gaseous CF2BrI, name: bromodifluoroiodomethane by r²SCAN-D4//ωB97X-D3(BJ) (remark: not checked against measurements) => electron affinity at the fixed neutral geometry 0.57 eV, adiabatic electron affinity 1.79 eV, vertical photodetachment energy of the anion 2.79 eV
gaseous Rh(NH2), name: amidorhodium by ωB97M-V//ωB97X-D3(BJ) (remark: not checked against measurements; spin-contaminated) => electron affinity at the fixed neutral geometry 0.54 eV, adiabatic electron affinity 0.68 eV
gaseous CoHF, name: fluorohydridocobalt by B2GP-PLYP-D3(BJ)//ωB97X-D3(BJ) (remark: not checked against measurements; spin-contaminated) => electron affinity at the fixed neutral geometry 1.36 eV, adiabatic electron affinity 1.43 eV, vertical photodetachment energy of the anion 1.48 eV